First-principles data

We ran r2SCAN+rVV10 and r2SCAN on NbOI2 [C2] and found that its elastic tensor component C44 is 19.7 GPa, its elastic tensor component C55 is 18.1 GPa, its elastic tensor component C66 is 11.1 GPa, its elastic tensor component C15 is -3.1 GPa, its elastic tensor component C25 is -0.6 GPa and its elastic tensor component C35 is -13.3 GPa.
We ran r2SCAN+rVV10 and r2SCAN on copper indium gallium selenide (CuInGa4Se8) [P-42m] and found that its elastic tensor component C11 is 71.1 GPa, its elastic tensor component C12 is 47.2 GPa, its elastic tensor component C13 is 32.1 GPa, its elastic tensor component C33 is 64.7 GPa, its elastic tensor component C44 is 30.8 GPa and its elastic tensor component C66 is 46.8 GPa.
When Ag2CdSiTeS3 [Cm] is calculated with DFT (r2SCAN), the elastic tensor component C44 is 22.4 GPa, the elastic tensor component C55 is 17.3 GPa, the elastic tensor component C66 is 10.0 GPa, the elastic tensor component C15 is 0.3 GPa, the elastic tensor component C25 is 0.5 GPa and the elastic tensor component C35 is 2.1 GPa.
We ran DFT (r2SCAN) on Na2ZnSiO4 [Pc] and found that its elastic tensor component C44 is 48.8 GPa, its elastic tensor component C55 is 49.4 GPa, its elastic tensor component C66 is 23.8 GPa, its elastic tensor component C15 is 1.2 GPa, its elastic tensor component C25 is 2.4 GPa and its elastic tensor component C35 is -2.4 GPa.
We ran DFT (r2SCAN) on lead zirconium titanium oxide (Pb3Zr2TiO9) [Cm] and found that its elastic tensor component C46 is 11.7 GPa.
We ran DFT (r2SCAN) on As2O5 [P212121] and found that its elastic tensor component C11 is 222 GPa, its elastic tensor component C12 is 78.6 GPa, its elastic tensor component C13 is 75.3 GPa, its elastic tensor component C22 is 87.7 GPa, its elastic tensor component C23 is 88.8 GPa and its elastic tensor component C33 is 150 GPa.
We ran r2SCAN+rVV10 and r2SCAN on zirconium telluride (ZrTe5) [Cm] and found that its elastic tensor component C44 is 11.5 GPa, its elastic tensor component C55 is 4.5 GPa, its elastic tensor component C66 is 24.8 GPa, its elastic tensor component C15 is 0.9 GPa, its elastic tensor component C25 is -0.1 GPa and its elastic tensor component C35 is 1.0 GPa.
We ran r2SCAN+U and HSE06 on Zr11VO24 [Pmm2] and found that its elastic tensor component C11 is 353 GPa, its elastic tensor component C12 is 232 GPa, its elastic tensor component C13 is 80.3 GPa, its elastic tensor component C22 is 364 GPa, its elastic tensor component C23 is 85.2 GPa and its elastic tensor component C33 is 281 GPa.
When AuSiAs [C2] is calculated with DFT (r2SCAN), the elastic tensor component C44 is 69.3 GPa, the elastic tensor component C55 is 69.3 GPa, the elastic tensor component C66 is 24.8 GPa, the elastic tensor component C15 is -28.3 GPa, the elastic tensor component C25 is -5.9 GPa and the elastic tensor component C35 is -53.6 GPa.
When Cd2Zn2Te3Se [C2] is calculated with r2SCAN+rVV10 and r2SCAN, the elastic tensor component C46 is -0.1 GPa.
When Mg4P6N12Se [I-43m] is calculated with DFT (r2SCAN), the elastic tensor component C11 is 228 GPa, the elastic tensor component C12 is 115 GPa and the elastic tensor component C44 is 93.6 GPa.
When Ge4SiS6 [Cc] is calculated with r2SCAN+rVV10 and r2SCAN, the elastic tensor component C46 is -3.3 GPa.
We ran DFT (r2SCAN) on bismuth vanadium oxide (Bi4V2O11) [Cm] and found that its elastic tensor component C44 is 20.2 GPa, its elastic tensor component C55 is 41.2 GPa, its elastic tensor component C66 is 47.3 GPa, its elastic tensor component C15 is 13.0 GPa, its elastic tensor component C25 is 3.5 GPa and its elastic tensor component C35 is 24.7 GPa.
When GaPO2S2 [C2] is calculated with DFT (r2SCAN), the elastic tensor component C46 is -0.6 GPa.
When SeS [C2] is calculated with r2SCAN+rVV10 and r2SCAN, the elastic tensor component C46 is 0.1 GPa.
We ran DFT (r2SCAN) on SrGe6N8 [Imm2] and found that its elastic tensor component C44 is 56.3 GPa, its elastic tensor component C55 is 80.8 GPa and its elastic tensor component C66 is 60.3 GPa.
When strontium calcium tin oxide (SrCa3Sn4O12) [Pm] is calculated with DFT (r2SCAN), the elastic tensor component C11 is 265 GPa, the elastic tensor component C12 is 104 GPa, the elastic tensor component C13 is 119 GPa, the elastic tensor component C22 is 283 GPa, the elastic tensor component C23 is 102 GPa and the elastic tensor component C33 is 289 GPa.
We ran DFT (r2SCAN) on GeRuS [Pmn2_1] and found that its elastic tensor component C11 is 263 GPa, its elastic tensor component C12 is 96.6 GPa, its elastic tensor component C13 is 39.5 GPa, its elastic tensor component C22 is 306 GPa, its elastic tensor component C23 is 98.1 GPa and its elastic tensor component C33 is 347 GPa.
When chalcopyrite ZnGeAs2 [I-42d] is calculated with DFT (r2SCAN), the elastic tensor component C11 is 110 GPa, the elastic tensor component C12 is 49.4 GPa, the elastic tensor component C13 is 50.2 GPa, the elastic tensor component C33 is 110 GPa, the elastic tensor component C44 is 57.1 GPa and the elastic tensor component C66 is 55.9 GPa.
We ran DFT (r2SCAN) on Li2SiO3 [Cmc2_1] and found that its elastic tensor component C11 is 159 GPa, its elastic tensor component C12 is 47.2 GPa, its elastic tensor component C13 is 48.0 GPa, its elastic tensor component C22 is 141 GPa, its elastic tensor component C23 is 47.0 GPa and its elastic tensor component C33 is 157 GPa.
We ran DFT (r2SCAN) on half-Heusler TiCoAs and found that its elastic tensor component C11 is 306 GPa, its elastic tensor component C12 is 113 GPa and its elastic tensor component C44 is 103 GPa.
We ran r2SCAN+rVV10 and r2SCAN on molybdenum oxide (MoO3) [Pc] and found that its elastic tensor component C44 is 19.4 GPa, its elastic tensor component C55 is 46.1 GPa, its elastic tensor component C66 is 51.7 GPa, its elastic tensor component C15 is 3.6 GPa, its elastic tensor component C25 is -1.2 GPa and its elastic tensor component C35 is -0.1 GPa.
When monoclinic Cu2SiS3 is calculated with DFT (r2SCAN), the elastic tensor component C44 is 34.9 GPa, the elastic tensor component C55 is 32.8 GPa, the elastic tensor component C66 is 42.8 GPa, the elastic tensor component C15 is 12.7 GPa, the elastic tensor component C25 is -14.3 GPa and the elastic tensor component C35 is -1.1 GPa.
We ran DFT (r2SCAN) on Sr2Ti6O11N2 [Cm] and found that its elastic tensor component C11 is 181 GPa, its elastic tensor component C12 is 114 GPa, its elastic tensor component C13 is 86.8 GPa, its elastic tensor component C22 is 307 GPa, its elastic tensor component C23 is 108 GPa and its elastic tensor component C33 is 246 GPa.
When YAgTeSe [P21] is calculated with r2SCAN+rVV10 and r2SCAN, the elastic tensor component C11 is 73.9 GPa, the elastic tensor component C12 is 42.4 GPa, the elastic tensor component C13 is 42.6 GPa, the elastic tensor component C22 is 84.3 GPa, the elastic tensor component C23 is 41.0 GPa and the elastic tensor component C33 is 79.7 GPa.
When Cu3PSe2S2 [Pmn2_1] is calculated with DFT (r2SCAN), the elastic tensor component C44 is 30.1 GPa, the elastic tensor component C55 is 28.9 GPa and the elastic tensor component C66 is 32.0 GPa.
When BaAu2SiS4 [I222] is calculated with r2SCAN+rVV10 and r2SCAN, the elastic tensor component C11 is 95.6 GPa, the elastic tensor component C12 is 37.2 GPa, the elastic tensor component C13 is 23.9 GPa, the elastic tensor component C22 is 41.0 GPa, the elastic tensor component C23 is 28.0 GPa and the elastic tensor component C33 is 57.0 GPa.
We ran r2SCAN+U and HSE06 on LiFeSe4O10 [Pnc2] and found that its elastic tensor component C11 is 70.8 GPa, its elastic tensor component C12 is 43.8 GPa, its elastic tensor component C13 is 32.8 GPa, its elastic tensor component C22 is 112 GPa, its elastic tensor component C23 is 36.0 GPa and its elastic tensor component C33 is 125 GPa.
We ran DFT (r2SCAN) on cadmium zinc sulfide (CdZnS2) [P3m1] and found that its elastic tensor component C11 is 95.2 GPa, its elastic tensor component C12 is 50.9 GPa, its elastic tensor component C13 is 46.0 GPa, its elastic tensor component C33 is 127 GPa, its elastic tensor component C44 is 19.4 GPa and its elastic tensor component C14 is 0.2 GPa.
We ran DFT (r2SCAN) on Zr3O3N2 [Cm] and found that its elastic tensor component C11 is 322 GPa, its elastic tensor component C12 is 148 GPa, its elastic tensor component C13 is 97.0 GPa, its elastic tensor component C22 is 296 GPa, its elastic tensor component C23 is 124 GPa and its elastic tensor component C33 is 304 GPa.
We ran DFT (r2SCAN) on lanthanum magnesium zinc selenide (La2MgZnSe5) [Cmc2_1] and found that its elastic tensor component C11 is 128 GPa, its elastic tensor component C12 is 41.2 GPa, its elastic tensor component C13 is 43.3 GPa, its elastic tensor component C22 is 103 GPa, its elastic tensor component C23 is 43.9 GPa and its elastic tensor component C33 is 101 GPa.
When MgHgSe2 [Pna21] is calculated with r2SCAN+rVV10 and r2SCAN, the elastic tensor component C44 is 12.2 GPa, the elastic tensor component C55 is 12.0 GPa and the elastic tensor component C66 is 13.2 GPa.